Calculated properties

[DFT-PBEsol] LaPb3 (space group Pm-3m): N(E) within ~0.4 eV of E_F = 0.588 states/eV per atom